DFT results

Formula & Symmetry & System & Theory & Remark & Result \\
\hline
InAl₃P₄ & #215 & barium substituting for aluminum, atomically ordered alloy, each species in equilibrium with its pure elemental phase & DFT-HSE06 & not checked against measurements & formation energy for EF in the middle of the band gap 2.15 eV; most stable charge state with the Fermi level at midgap -1 e; formation energy E_f of the defect with charge +2 for a Fermi level at the top of the valence band 1.76 eV; formation energy E_f of the defect with charge 0 for a Fermi level at the top of the valence band 2.43 eV; formation energy E_f of the defect with charge -1 for a Fermi level at the top of the valence band 3.35 eV \\
HfSiO₄ & #141 & tantalum substituting for silicon, μi = μi(pure element) for every species & rev-vdW-DF2 with HSE06 band edges & not converged with the cell's size; not checked against measurements & formation energy for EF in the middle of the band gap 2.29 eV; most stable charge state with the Fermi level at midgap 1 e \\
Ge₄SeS₃ & #2 & carbon substituting for sulfur, ordered alloy phase, 2i site with 3 Ge in the first coordination shell, ⟨d⟩ = 2.43 Å, atoms exchanged with pure-element reservoirs & rev-vdW-DF2 with HSE06 band edges & not checked against measurements & formation energy for EF in the middle of the band gap 3.31 eV; most stable charge state with the Fermi level at midgap -2 e \\
Mg₃CdTe₄ & #215 & calcium substituting for magnesium, atomically ordered alloy, each species in equilibrium with its pure elemental phase & DFT-HSE06 & not checked against measurements & formation energy for EF in the middle of the band gap -0.81 eV; most stable charge state with the Fermi level at midgap 0.00 e; formation energy E_f of the defect with charge 0 for a Fermi level at the top of the valence band -0.81 eV \\
Dy2O3 & Ia-3 & Ba on Dy's site, on the 8a site with 6 O neighbours at a mean 2.28 Å, with the pure elements as reservoirs & rev-vdW-DF2 with HSE06 band edges & the guest's 4f shell is frozen; not checked against measurements & formation energy for EF in the middle of the band gap 3.49 eV; most stable charge state with the Fermi level at midgap -1 e \\
zinc-blende CdTe & F-43m & interstitial Ru, with the pure elements as reservoirs & DFT-HSE06 & a lower state may be missing; a hybrid suits this metal reservoir poorly; not checked against measurements & formation energy for EF in the middle of the band gap 2.60 eV; most stable charge state with the Fermi level at midgap 1 e; formation energy E_f of the defect with charge +2 for a Fermi level at the top of the valence band 1.53 eV; formation energy E_f of the defect with charge +1 for a Fermi level at the top of the valence band 1.81 eV; formation energy E_f of the defect with charge 0 for a Fermi level at the top of the valence band 3.03 eV \\
orthorhombic Sb2Se3 & Pnma & Cd on Sb's site, on the 4c site with 6 Se neighbours at a mean 2.95 Å, with the pure elements as reservoirs & r²SCAN+rVV10 with HSE06 band edges & not checked against measurements & formation energy for EF in the middle of the band gap -0.40 eV; most stable charge state with the Fermi level at midgap -1 e \\
stibnite Sb₂S₃ & - & bismuth substituting for sulfur, Wyckoff position 4c, 3-fold coordinated by Sb, mean distance 2.75 Å, elemental reservoirs & rev-vdW-DF2 with HSE06 band edges & a lower state may be missing; not checked against measurements & formation energy for EF in the middle of the band gap 1.51 eV; most stable charge state with the Fermi level at midgap 1 e \\
InAl₃As₄ & #215 & nickel substituting for indium, atomically ordered alloy, each species in equilibrium with its pure elemental phase & rev-vdW-DF2 with HSE06 band edges & not checked against measurements & formation energy for EF in the middle of the band gap 1.45 eV; most stable charge state with the Fermi level at midgap -1 e \\
2H-MoTe₂ & #194 & gold substituting for molybdenum, μi = μi(pure element) for every species & r²SCAN+rVV10 with HSE06 band edges & not checked against measurements & formation energy for EF in the middle of the band gap 3.39 eV; most stable charge state with the Fermi level at midgap 0.00 e \\
Al₂SbAs & #115 & tin substituting for aluminum, atomically ordered alloy, each species in equilibrium with its pure elemental phase & DFT-HSE06 & not checked against measurements & formation energy for EF in the middle of the band gap 0.99 eV; most stable charge state with the Fermi level at midgap 1 e; formation energy E_f of the defect with charge +1 for a Fermi level at the top of the valence band 0.32 eV \\
Al₄Sb₃As & #215 & potassium substituting for aluminum, atomically ordered alloy, each species in equilibrium with its pure elemental phase & DFT-HSE06 & not checked against measurements & formation energy for EF in the middle of the band gap 2.69 eV; most stable charge state with the Fermi level at midgap -1 e; formation energy E_f of the defect with charge 0 for a Fermi level at the top of the valence band 2.96 eV; formation energy E_f of the defect with charge -1 for a Fermi level at the top of the valence band 3.40 eV; formation energy E_f of the defect with charge -2 for a Fermi level at the top of the valence band 4.20 eV \\